Relaxed structures from a DFT study of Ni on Ga's site at the As core of the 30° Shockley partial in GaAs (F-43m)

They can include metastable forms and reference structures, such as a clean host or a free molecule. Learned potentials proposed many of the starting structures, and made any amorphous part.

The defect in the dipole's cell (As288Ga287Ni, charge +1, net moment 0.8 μB), relaxed in r2SCAN:
576
Lattice="21.4436 -19.6645 0.9696 20.3312 19.6645 -0.8532 0 0 16.0337" pbc="T T T"
As 12.493 9.392 -0.372
Ga 28.72 10.225 -0.283
As 17.181 6.118 -0.196
As 24.148 6.122 -0.156
Ga 19.504 6.932 -0.16
Ga 26.454 6.937 -0.206
As 19.484 9.388 -0.17
As 26.424 9.389 -0.208
Ga 14.825 10.204 -0.242
Ga 21.801 10.205 -0.162
As 14.855 12.668 -0.211
Ga 24.215 3.669 -0.102
As 21.807 12.662 -0.124
Ga 17.185 13.482 -0.137
Ga 24.118 13.482 -0.149
As 24.146 15.937 -0.069
As 17.254 15.941 -0.048
Ga 19.584 16.776 -0.02
Ga 26.863 -2.861 0.234
Ga 12.983 -2.932 0.318
As 31.644 -3.59 0.392
Ga 10.72 -6.297 0.477
Ga 31.625 -6.073 0.491
As 10.748 -3.888 0.495
As 8.388 -7.005 0.605
Ga 6.11 -2.889 0.735
Ga 34 -2.812 0.858
As 6.169 -0.42 0.871
Ga 3.921 0.445 0.966
As 41.228 -0.423 1.102
Ga 38.937 0.413 1.165
As 4.221 2.887 1.204
As 34.165 -0.369 1.284
Ga 6.581 3.69 1.269
As 6.638 6.144 1.364
Ga 34.489 3.748 1.507
As 34.526 6.191 1.542
Ga 8.993 6.899 1.534
Ga 11.329 10.242 1.607
As 11.419 2.777 1.66
As 32.19 2.993 1.677
As 13.682 6.116 1.706
Ga 29.906 6.997 1.675
As 29.889 9.437 1.698
Ga 13.726 3.656 1.777
Ga 27.678 3.678 1.849
As 27.62 6.134 1.79
Ga 16.008 6.936 1.794
Ga 22.985 6.932 1.848
As 15.998 9.395 1.776
As 22.956 9.386 1.839
Ga 18.322 10.208 1.831
Ga 25.266 10.2 1.805
As 25.26 12.651 1.839
As 9.568 -0.631 1.851
As 18.414 2.852 1.893
As 25.38 2.854 1.906
Ga 20.732 3.664 1.91
As 20.671 6.118 1.853
As 18.34 12.667 1.87
Ga 20.66 13.486 1.89
As 23.215 -0.421 2.041
As 30.045 -0.411 1.952
Ga 18.529 0.402 2.038
Ga 25.518 0.401 2.005
As 20.714 15.944 1.978
Ga 23.031 16.777 1.962
As 16.214 -0.423 2.066
Ga 11.767 0.359 2.066
As 18.73 -16.787 2.212
Ga 21.042 -15.956 2.176
As 21.042 -3.684 2.187
Ga 16.4 -2.87 2.213
Ga 23.355 -2.872 2.188
As 21.107 -13.501 2.255
Ga 16.498 -12.666 2.317
Ga 23.428 -12.683 2.261
As 16.502 -10.216 2.342
As 23.451 -10.226 2.29
Ga 18.811 -9.404 2.294
Ga 25.776 -9.415 2.329
As 18.789 -6.951 2.276
As 25.769 -6.957 2.303
Ga 21.102 -6.138 2.257
As 14.115 -3.713 2.331
As 28.054 -3.682 2.28
Ga 30.375 -2.825 2.318
Ga 14.152 -6.163 2.363
Ga 28.096 -6.14 2.374
Ga 9.556 -3.019 2.441
Ga 32.171 0.652 2.38
As 30.455 -10.279 2.47
Ga 11.873 -9.436 2.472
As 11.856 -6.993 2.503
As 32.794 -6.943 2.529
Ga 7.231 -6.202 2.626
As 7.248 -3.76 2.686
Ga 35.135 -6.157 2.751
As 35.192 -3.696 2.841
Ga 7.492 0.417 2.785
Ga 37.547 -2.893 2.934
As 2.846 -0.422 2.977
Ga 0.558 0.421 3.037
As 37.792 -0.438 3.15
Ga 35.508 0.366 3.251
As 7.791 2.832 3.262
As 35.616 2.857 3.464
Ga 10.174 3.572 3.589
As 10.166 6.059 3.581
Ga 33.377 6.992 3.566
As 12.495 9.399 3.64
Ga 31.084 3.847 3.691
As 31.049 6.262 3.683
Ga 12.492 6.923 3.686
Ga 28.734 10.224 3.724
As 14.919 2.849 3.828
As 28.84 2.859 3.841
As 17.185 6.123 3.815
As 24.154 6.123 3.85
Ga 26.461 6.946 3.799
As 19.487 9.392 3.838
As 26.429 9.398 3.799
Ga 14.825 10.215 3.768
Ga 21.804 10.208 3.847
As 14.848 12.68 3.8
As 21.909 2.852 3.924
Ga 17.243 3.668 3.882
Ga 24.214 3.668 3.903
Ga 19.506 6.935 3.851
As 21.816 12.667 3.884
Ga 17.179 13.486 3.876
Ga 24.129 13.487 3.86
As 24.182 15.947 3.937
As 19.74 -0.417 4.038
Ga 22.043 0.401 4.026
Ga 28.914 0.378 3.976
As 17.237 15.944 3.973
Ga 19.564 16.775 3.994
As 26.628 -0.425 4.051
Ga 15.052 0.404 4.075
As 22.185 -16.782 4.175
Ga 17.577 -15.96 4.233
Ga 24.513 -15.951 4.184
As 17.573 -3.688 4.215
As 24.531 -3.692 4.216
Ga 19.874 -2.868 4.179
Ga 26.851 -2.87 4.249
As 12.74 -0.441 4.206
As 17.639 -13.501 4.306
As 24.587 -13.496 4.268
Ga 19.95 -12.681 4.267
Ga 26.92 -12.684 4.329
As 19.965 -10.224 4.296
As 26.953 -10.223 4.347
Ga 22.283 -9.41 4.29
As 22.266 -6.954 4.27
Ga 17.629 -6.141 4.281
Ga 24.588 -6.146 4.292
Ga 12.942 -2.885 4.322
As 13.047 -10.237 4.445
Ga 15.348 -9.411 4.36
Ga 29.291 -9.419 4.448
As 15.326 -6.963 4.352
As 29.302 -6.942 4.401
As 31.662 -3.588 4.396
Ga 10.672 -6.143 4.503
Ga 31.632 -6.073 4.495
As 10.64 -3.669 4.527
As 8.383 -6.994 4.613
Ga 6.171 -2.902 4.736
As 6.41 -0.438 4.843
Ga 34.041 -2.849 4.851
Ga 32.255 0.648 4.864
Ga 4.091 0.419 4.95
As 41.16 -0.424 5.131
Ga 38.87 0.415 5.206
As 4.248 2.876 5.204
As 34.38 -0.434 5.279
Ga 6.597 3.681 5.261
As 6.647 6.141 5.363
Ga 34.509 3.755 5.486
Ga 8.99 6.926 5.545
As 32.227 2.974 5.641
As 34.533 6.196 5.551
Ga 11.33 10.252 5.616
As 11.384 2.783 5.701
As 13.676 6.111 5.722
Ga 29.901 7.006 5.713
As 29.888 9.443 5.72
Ga 13.721 3.647 5.799
Ga 27.669 3.682 5.827
As 27.615 6.138 5.798
Ga 16.006 6.933 5.804
As 15.997 9.393 5.783
As 22.959 9.388 5.847
Ga 18.323 10.206 5.839
Ga 25.268 10.198 5.814
As 30.242 -0.354 5.946
As 18.435 2.857 5.904
As 25.372 2.854 5.914
Ga 20.745 3.67 5.919
As 20.679 6.123 5.861
Ga 22.991 6.934 5.854
As 25.258 12.649 5.853
As 18.343 12.665 5.875
Ga 20.663 13.486 5.895
As 16.304 -0.421 6.046
Ga 18.593 0.408 6.03
Ga 25.478 0.4 6.038
As 20.72 15.944 5.977
Ga 23.036 16.782 5.957
As 23.184 -0.422 6.06
As 18.716 -16.786 6.224
Ga 21.032 -15.954 6.188
As 21.037 -3.684 6.2
Ga 16.411 -2.872 6.211
Ga 23.35 -2.873 6.199
As 21.103 -13.498 6.264
Ga 16.502 -12.661 6.326
Ga 23.424 -12.675 6.27
As 23.452 -10.219 6.297
Ga 18.811 -9.402 6.306
Ga 25.78 -9.406 6.34
As 18.786 -6.949 6.29
As 25.778 -6.947 6.311
Ga 21.099 -6.138 6.268
As 14.12 -3.707 6.306
As 28.078 -3.664 6.284
Ga 30.404 -2.789 6.316
Ga 11.633 0.388 6.282
As 16.501 -10.209 6.36
Ga 14.161 -6.158 6.36
Ga 28.109 -6.128 6.378
As 30.454 -10.263 6.481
Ga 11.875 -9.442 6.451
As 11.866 -7.002 6.452
As 32.792 -6.935 6.54
Ga 7.23 -6.21 6.642
Ga 9.528 -3.002 6.648
As 7.23 -3.77 6.729
Ga 35.131 -6.151 6.771
As 35.178 -3.69 6.877
As 2.874 -0.415 6.925
Ga 37.528 -2.879 6.956
Ga 0.585 0.423 6.999
Ga 7.36 0.437 6.965
As 37.71 -0.418 7.206
As 9.528 -0.607 7.277
Ga 35.412 0.442 7.339
As 7.758 2.858 7.286
As 35.599 2.901 7.484
Ga 10.15 3.606 7.618
As 10.155 6.084 7.593
Ga 33.371 6.999 7.575
As 12.495 9.407 7.648
Ga 31.085 3.73 7.678
As 31.069 6.184 7.683
Ga 12.489 6.933 7.697
Ga 28.723 10.229 7.736
As 14.948 2.855 7.836
As 28.813 2.884 7.839
As 17.195 6.134 7.823
Ga 26.456 6.938 7.811
As 19.489 9.396 7.848
As 26.426 9.391 7.809
Ga 14.829 10.214 7.776
As 14.857 12.676 7.806
Ga 28.998 0.438 7.91
As 21.912 2.853 7.937
Ga 17.26 3.683 7.887
Ga 24.217 3.671 7.915
As 24.15 6.124 7.861
Ga 19.514 6.942 7.859
Ga 21.805 10.208 7.856
As 21.808 12.664 7.894
Ga 17.188 13.487 7.881
Ga 24.118 13.48 7.869
As 24.143 15.935 7.948
As 26.696 -0.411 8.026
As 17.255 15.944 7.971
Ga 19.586 16.778 7.999
As 19.729 -0.413 8.069
Ga 15.217 0.417 8.053
Ga 22.029 0.4 8.053
As 22.192 -16.781 8.174
Ga 17.577 -15.957 8.248
Ga 24.521 -15.952 8.181
As 17.562 -3.683 8.229
As 24.541 -3.683 8.221
Ga 19.867 -2.865 8.193
Ga 26.863 -2.861 8.248
As 12.972 -0.445 8.18
As 17.639 -13.499 8.316
As 24.588 -13.497 8.268
Ga 19.951 -12.68 8.277
Ga 26.923 -12.692 8.33
As 19.97 -10.223 8.304
Ga 22.287 -9.407 8.299
As 22.273 -6.951 8.277
Ga 17.619 -6.136 8.294
Ga 24.594 -6.139 8.299
Ga 12.992 -2.903 8.326
As 26.953 -10.228 8.354
Ga 15.334 -9.399 8.374
As 15.308 -6.942 8.373
As 29.297 -6.94 8.413
As 31.645 -3.588 8.409
As 13.027 -10.215 8.458
Ga 29.287 -9.415 8.46
Ga 10.731 -6.295 8.5
Ga 31.626 -6.072 8.507
As 10.762 -3.886 8.517
As 8.394 -7.002 8.622
Ga 6.107 -2.896 8.749
Ga 34.001 -2.812 8.875
As 6.152 -0.423 8.895
Ga 3.912 0.446 8.992
As 41.229 -0.422 9.123
Ga 38.938 0.412 9.183
As 4.22 2.889 9.22
As 34.166 -0.369 9.301
Ga 6.581 3.691 9.281
As 6.636 6.147 9.381
Ga 34.489 3.748 9.524
As 34.527 6.191 9.56
Ga 8.984 6.924 9.565
Ga 11.329 10.249 9.627
As 11.424 2.82 9.683
As 32.19 2.994 9.694
As 13.689 6.133 9.725
Ga 29.908 7.002 9.693
As 29.892 9.444 9.718
As 9.607 -0.603 9.809
Ga 13.741 3.677 9.797
As 27.622 6.138 9.808
Ga 16.015 6.946 9.811
As 16.002 9.403 9.794
Ga 18.326 10.214 9.849
Ga 25.272 10.207 9.822
As 18.433 2.861 9.916
As 25.382 2.856 9.923
Ga 20.744 3.673 9.929
Ga 27.679 3.68 9.866
As 20.679 6.126 9.872
Ga 22.991 6.939 9.866
As 22.962 9.393 9.857
As 18.343 12.671 9.888
As 25.267 12.659 9.856
Ga 20.662 13.489 9.909
As 30.043 -0.41 9.968
Ga 25.52 0.402 10.021
As 20.717 15.946 9.997
Ga 23.035 16.779 9.981
As 16.294 -0.413 10.104
As 23.218 -0.419 10.059
Ga 11.798 0.422 10.141
Ga 18.584 0.413 10.073
As 18.73 -16.788 10.229
Ga 21.041 -15.956 10.193
As 21.045 -3.683 10.204
Ga 16.411 -2.862 10.234
Ga 23.358 -2.87 10.205
As 21.108 -13.5 10.271
Ga 16.498 -12.666 10.334
Ga 23.428 -12.682 10.278
As 23.451 -10.225 10.306
Ga 18.813 -9.403 10.311
Ga 25.777 -9.413 10.347
As 18.791 -6.951 10.293
As 25.769 -6.955 10.32
Ga 21.104 -6.137 10.273
As 28.053 -3.681 10.297
Ga 30.374 -2.824 10.335
As 16.503 -10.215 10.359
Ga 14.149 -6.125 10.392
Ga 28.096 -6.138 10.39
As 14.107 -3.658 10.364
Ga 9.565 -2.989 10.447
Ga 32.17 0.652 10.395
As 30.451 -10.262 10.494
Ga 11.876 -9.428 10.495
As 11.861 -6.982 10.529
As 32.795 -6.937 10.548
Ga 7.238 -6.191 10.64
As 7.26 -3.747 10.7
Ga 35.136 -6.154 10.77
Ga 7.508 0.423 10.781
As 35.193 -3.694 10.859
Ga 37.547 -2.892 10.952
As 2.847 -0.421 11.004
Ga 0.559 0.422 11.06
As 37.792 -0.437 11.168
Ga 35.508 0.366 11.269
As 7.799 2.838 11.268
As 35.617 2.856 11.481
Ga 10.183 3.571 11.633
As 10.163 6.063 11.6
Ga 33.379 6.993 11.583
Ga 31.084 3.847 11.708
As 31.05 6.263 11.7
Ga 12.486 6.922 11.706
As 12.494 9.399 11.659
Ga 28.74 10.238 11.742
As 14.931 2.859 11.84
As 17.189 6.129 11.832
Ga 26.465 6.954 11.817
As 26.436 9.408 11.816
Ga 14.824 10.213 11.787
As 14.847 12.678 11.819
As 21.916 2.855 11.944
As 28.841 2.861 11.858
Ga 17.252 3.678 11.901
Ga 24.219 3.672 11.922
As 24.159 6.128 11.868
Ga 19.511 6.941 11.869
As 19.49 9.397 11.855
Ga 21.808 10.213 11.865
As 21.821 12.671 11.901
Ga 17.178 13.485 11.895
Ga 24.136 13.493 11.877
Ga 28.914 0.379 11.994
As 17.237 15.943 11.991
As 24.194 15.953 11.954
Ga 19.565 16.774 12.012
As 19.764 -0.416 12.073
As 26.627 -0.423 12.07
Ga 15.073 0.416 12.065
Ga 22.059 0.403 12.054
As 22.185 -16.781 12.191
Ga 17.577 -15.962 12.249
Ga 24.514 -15.95 12.2
As 17.579 -3.688 12.234
As 24.532 -3.691 12.233
Ga 19.88 -2.868 12.199
As 17.64 -13.503 12.321
As 24.586 -13.495 12.285
Ga 19.951 -12.682 12.283
Ga 26.919 -12.683 12.346
As 19.967 -10.225 12.312
Ga 22.284 -9.409 12.307
As 22.267 -6.954 12.287
Ga 17.634 -6.139 12.299
Ga 24.589 -6.145 12.31
Ga 26.851 -2.869 12.267
As 12.739 -0.307 12.328
As 26.952 -10.222 12.365
Ga 15.349 -9.407 12.374
As 15.328 -6.956 12.365
As 29.3 -6.937 12.421
As 31.661 -3.586 12.413
Ga 12.936 -2.792 12.37
As 13.049 -10.235 12.463
Ga 29.288 -9.412 12.472
Ga 10.678 -6.109 12.521
Ga 31.631 -6.071 12.513
As 10.648 -3.62 12.545
As 8.393 -6.973 12.631
Ga 6.184 -2.889 12.753
Ga 34.04 -2.849 12.869
As 6.446 -0.43 12.859
Ga 32.254 0.647 12.88
Ga 4.111 0.42 12.969
As 41.158 -0.424 13.151
Ga 38.869 0.415 13.225
As 4.25 2.877 13.218
As 34.379 -0.434 13.297
Ga 6.599 3.679 13.268
As 6.648 6.14 13.378
Ga 34.51 3.753 13.503
As 34.535 6.194 13.567
Ga 8.993 6.918 13.566
Ga 11.329 10.249 13.635
As 11.335 2.584 13.669
As 32.228 2.973 13.658
As 13.649 6.063 13.733
Ga 29.902 7.008 13.73
As 29.889 9.446 13.736
Ga 13.653 3.573 13.798
Ga 27.67 3.683 13.845
As 27.616 6.14 13.816
Ga 15.986 6.905 13.819
As 15.986 9.373 13.799
Ga 25.276 10.212 13.831
As 18.433 2.856 13.921
As 25.374 2.855 13.933
Ga 20.745 3.672 13.937
As 20.681 6.125 13.878
Ga 22.994 6.939 13.871
As 22.965 9.395 13.864
Ga 18.315 10.195 13.856
As 18.34 12.657 13.892
As 25.274 12.668 13.869
Ga 20.661 13.482 13.912
As 30.242 -0.355 13.963
As 20.721 15.942 13.993
Ga 23.039 16.781 13.972
As 16.296 -0.422 14.054
As 23.19 -0.422 14.087
Ga 18.587 0.407 14.051
Ga 25.482 0.4 14.061
As 18.717 -16.786 14.241
Ga 21.033 -15.953 14.205
As 21.04 -3.686 14.219
Ga 16.407 -2.871 14.225
Ga 23.352 -2.873 14.218
As 21.103 -13.498 14.281
Ga 16.504 -12.663 14.34
Ga 23.424 -12.675 14.288
As 23.452 -10.219 14.315
Ga 18.813 -9.403 14.322
As 18.788 -6.95 14.307
As 25.777 -6.947 14.329
Ga 21.101 -6.139 14.286
As 14.115 -3.701 14.319
As 28.077 -3.662 14.302
Ga 30.403 -2.789 14.334
Ni 11.56 0.292 14.265
As 16.504 -10.213 14.371
Ga 25.779 -9.406 14.358
Ga 14.16 -6.155 14.369
Ga 28.107 -6.125 14.398
As 30.453 -10.267 14.5
Ga 11.875 -9.437 14.466
As 11.864 -6.994 14.465
As 32.791 -6.938 14.558
Ga 7.248 -6.177 14.66
Ga 9.566 -2.906 14.667
Ga 35.13 -6.153 14.789
As 7.264 -3.724 14.751
As 35.177 -3.692 14.894
As 2.88 -0.416 14.937
Ga 37.527 -2.88 14.973
Ga 0.588 0.423 15.014
Ga 7.407 0.443 14.985
As 37.708 -0.419 15.223
As 7.75 2.864 15.302
As 9.65 -0.487 15.357
Ga 35.411 0.442 15.357
As 35.599 2.901 15.501
Ga 10.167 3.525 15.592
As 10.164 6.033 15.593
Ga 33.371 6.997 15.589
Ga 31.086 3.728 15.694
As 31.069 6.182 15.698
Ga 12.482 6.913 15.706
As 14.913 2.831 15.837
Ga 29 0.438 15.928
As 28.814 2.884 15.856
Ga 17.233 3.663 15.897
As 26.699 -0.411 16.046
Ga 15.11 0.386 16.017
As 21.909 2.851 15.955
As 12.837 -0.501 16.066
As 19.717 -0.417 16.089
Ga 22.02 0.399 16.073
As 22.194 -16.781 16.191
Ga 24.524 -15.953 16.198
As 17.559 -3.685 16.244
As 24.542 -3.684 16.239
Ga 19.864 -2.868 16.208
Ga 17.578 -15.957 16.265
As 17.639 -13.499 16.332
As 24.589 -13.498 16.285
Ga 19.95 -12.68 16.295
Ga 26.925 -12.695 16.346
As 19.97 -10.224 16.321
Ga 22.287 -9.408 16.317
As 22.273 -6.952 16.295
Ga 17.619 -6.138 16.309
Ga 24.594 -6.14 16.317
As 26.953 -10.231 16.371
Ga 15.337 -9.407 16.383
As 15.311 -6.955 16.376
As 29.297 -6.942 16.431
As 13.028 -10.217 16.471
Ga 29.288 -9.419 16.478
